First-principles data

HSE06 hybrid DFT run on monoclinic Al₂O₄ (C2/m) finished: formation energy = -2.43 eV per atom
r2SCAN meta-GGA run on trigonal lithium cerium copper phosphide (LiCeCu₂P₂) (P3̄m1) finished: formation energy = -0.88 eV per atom